According to HSE06+BSE, Sr2TiO3F2 [P4/nmm] has an Eb^exc of the direct-exciton ground state of 1.044 eV, a photon energy of the first optically allowed exciton resonance of 3.666 eV and an index of refraction n at a wavelength of 589 nm accounting for electron-hole attraction of 1.913. Measurements on unstrained SiO2 (quartz, P3121) find a refractive index of 1.544 (at 589 nm, birefringent). Measurements on unstrained SiO2 (α-quartz, P3121) find an exciton binding energy of 0.6 eV (single crystal, approximate, absorption edge minus first exciton peak). According to HSE06+BSE, α-quartz silicon dioxide [P3_221] ([1-100]–[0001] shear strain: +4.5%) has an Eb^exc of the direct-exciton ground state of 1.224 eV and an index of refraction n at a wavelength of 589 nm accounting for electron-hole attraction of 1.599. At the HSE06+BSE level, Tl2ZrF6 [P-3m1] (under biaxial strain of +2% in the (0001) plane) shows an Eb^exc of the direct-exciton ground state of 0.826 eV, a photon energy of the first optically allowed exciton resonance of 5.446 eV and an index of refraction n at a wavelength of 589 nm accounting for electron-hole attraction of 1.907. According to HSE06+BSE, CsBa2F5 [I4/mmm] has an Eb^exc of the direct-exciton ground state of 1.128 eV, a photon energy of the first optically allowed exciton resonance of 6.874 eV and an index of refraction n at a wavelength of 589 nm accounting for electron-hole attraction of 1.582. At the HSE06+BSE level, palmierite-type Ba3Nb2O8 (under biaxial strain of -0.8% in the (0001) plane) shows an Eb^exc of the direct-exciton ground state of 1.227 eV, a photon energy of the first optically allowed exciton resonance of 5.107 eV and an index of refraction n at a wavelength of 589 nm accounting for electron-hole attraction of 2.000. According to HSE06+BSE, calcium carbodiimide (CaCN2) [P6_3/mmc] has an Eb^exc of the direct-exciton ground state of 0.575 eV and an index of refraction n at a wavelength of 589 nm accounting for electron-hole attraction of 1.936. As measured, unstrained S (α, orthorhombic, Fddd) has a refractive index of 2.0377 (at 589 nm, orthorhombic). At the HSE06+BSE level, sulphur (S) [P3_221] (ε_[0001] = -0.75%, uniaxial) shows an Eb^exc of the direct-exciton ground state of 0.755 eV, a photon energy of the first optically allowed exciton resonance of 3.015 eV and an index of refraction n at a wavelength of 589 nm accounting for electron-hole attraction of 2.587. At the HSE06+BSE level, TiGeO4 [I4_1/a] shows an Eb^exc of the direct-exciton ground state of 0.440 eV, a photon energy of the first optically allowed exciton resonance of 3.878 eV and an index of refraction n at a wavelength of 589 nm accounting for electron-hole attraction of 2.515. According to HSE06+BSE, K3WO3F3 [R3] has an Eb^exc of the direct-exciton ground state of 3.423 eV, a photon energy of the first optically allowed exciton resonance of 4.243 eV and an index of refraction n at a wavelength of 589 nm accounting for electron-hole attraction of 1.666. Experiment gives TeO2 (P41212) a refractive index of 2.26 (at 633 nm). According to HSE06+BSE, tellurium(IV) oxide (TeO2) [Fdd2] has an Eb^exc of the direct-exciton ground state of 0.572 eV, a photon energy of the first optically allowed exciton resonance of 4.567 eV and an index of refraction n at a wavelength of 589 nm accounting for electron-hole attraction of 2.335. At the HSE06+BSE level, KLi5F6 [C2/m] shows an Eb^exc of the direct-exciton ground state of 2.182 eV, a photon energy of the first optically allowed exciton resonance of 7.498 eV and an index of refraction n at a wavelength of 589 nm accounting for electron-hole attraction of 1.490. At the HSE06+BSE level, dilithium peroxide (LiO) [P-62m] (uniaxially strained by +3% along [1-100], zero transverse strain) shows an Eb^exc of the direct-exciton ground state of 3.285 eV.